compound; system; functional; remark; energy above the monoclinic phase [meV per formula unit]
antipolar orthorhombic (Pbca) HfO2 with Ti on 37.5% of the cation sites; stress-free, one quasi-random Hf20Ti12O64 cell; r²SCAN+rVV10; not checked against measurements; 64.4
silicon-doped ZrO2, antipolar orthorhombic phase (Pbca), dopant concentration 12.5% of cation sites; zero external stress, random alloy modelled by one Zr28Si4O64 SQS; DFT-r2SCAN; "not checked against measurements; the monoclinic phase is strongly distorted; a more distorted form of the stress-free monoclinic phase is lower"; 87.7
antipolar orthorhombic (Pbca) Hf0.5Zr0.5O2 with Ti on 37.5% of the cation sites; stress-free, one quasi-random Ti12Hf10Zr10O64 cell; DFT-PBEsol; not checked against measurements; 80.4
Ge-doped t-Hf0.5Zr0.5O2 (P42/nmc, 25% Ge on cation sites); zero external stress, random alloy modelled by one Hf12Zr12Ge8O64 SQS; DFT (LDA); "the same calculation in r2SCAN+rVV10 missed its lab check; the monoclinic phase is strongly distorted; the tetragonal cell is distorted, and is tetragonal only on average"; -6.3
tetragonal P42/nmc phase of ZrO2 with 12.5% of its cations replaced by La, one adjacent cation plane after another along the c axis of the polar phase, and 3.12% of its O atoms removed for charge neutrality; no external stress, supercell composition Zr28La4O62; r²SCAN+rVV10; "this method missed its lab check; the tetragonal cell is distorted, and is tetragonal only on average"; -50.5
tetragonal (P42/nmc) ZrO2:Li with Li at a cation-site fraction of 6.25% and compensating V_O at an O-site fraction of 4.69%; zero external stress, random alloy modelled by one Zr30Li2O61 SQS; HSE06 on r²SCAN+rVV10 geometries; the same calculation in r2SCAN+rVV10 missed its lab check; 23.7
vacancy-compensated antipolar Pbca-ZrO2 (12.5 cation% Gd, 6.25 cation% Ce, 3.12% of O sites vacant); zero external stress, random alloy modelled by one Zr26Gd4Ce2O62 SQS; DFT-PBEsol; "not checked against measurements; the antipolar phase is strongly distorted"; 5.2
t-phase (P42/nmc) Hf0.5Zr0.5O2 with P dopants on 12.5% and compensating vacancies on 3.12% of the cation sublattice; zero external stress, random alloy modelled by one Zr14Hf13P4O64 SQS; DFT-PBEsol; "the same calculation in r2SCAN+rVV10 missed its lab check; the tetragonal cell is distorted, and is tetragonal only on average"; -35.2